Within r²SCAN, an O atom (bonded to 1 In and 2 Ga; 2.68 Å from the defect) at interstitial H (charge -1; as H on metal; nearest metals Ga at 1.6 Å, In at 2.3 Å, In at 2.9 Å, In at 3.5 Å and In at 3.6 Å) in a-InGaO (In:Ga = 2:1) (remark: not checked against measurements; a learned potential made the glass; usually not the lowest form at this charge; includes a lasting rearrangement of the glass; without the cell's charged background, about 0.2 eV higher per unit of positive charge; with the core hole its sign may differ) is found to have an O 1s binding energy shift without final-state effects, relative to the O average in the defect-free film of -0.53 eV and an O 1s BE shift (initial state only, same atom, defective minus pristine) of 0.06 eV.
Within r²SCAN, an O atom (bonded to 3 Ga; 3.14 Å from the defect) at interstitial H (charge +1; as a hydroxyl; nearest metals Ga at 2.3 Å, Ga at 2.4 Å, Zn at 2.5 Å, Zn at 2.6 Å and Ga at 3.1 Å) in amorphous In-Ga-Zn oxide (In:Ga:Zn = 1:4:1) (remark: not checked against measurements; a learned potential made the glass; without the cell's charged background, about 0.2 eV higher per unit of positive charge; with the core hole its sign may differ) is found to have an O 1s binding energy shift without final-state effects, relative to the O average in the defect-free film of 0.79 eV and an O 1s BE shift (initial state only, same atom, defective minus pristine) of 0.06 eV.
Within r²SCAN, an O atom (neighbours Zn at 2.00 Å (which has 4 O), In at 2.05 Å (5 O), In at 2.13 Å (6 O), Zn at 2.18 Å (5 O)) in amorphous indium gallium zinc oxide with an atomic ratio of In:Ga:Zn = 2:1:3 (defect-free, melt-quenched sample 6) (remark: not checked against measurements; a learned potential made the glass) is found to have an O 1s binding energy shift without final-state effects, relative to the O average in the defect-free film of -0.30 eV.
An O atom (bonded to 2 In and 2 Zn; 3.24 Å from the defect) at interstitial H (charge -1; as H on metal; nearest metals Zn at 1.6 Å, Zn at 2.2 Å, Zn at 2.7 Å, In at 2.8 Å and Zn at 3.0 Å) in a-InZnO (In:Zn = 2:1) was studied in r²SCAN (remark: not checked against measurements; a learned potential made the glass; usually not the lowest form at this charge; includes a lasting rearrangement of the glass; without the cell's charged background, about 0.2 eV higher per unit of positive charge; with the core hole its sign may differ), where its O 1s binding energy shift without final-state effects, relative to the O average in the defect-free film equals -0.48 eV and its O 1s BE shift (initial state only, same atom, defective minus pristine) equals -0.12 eV.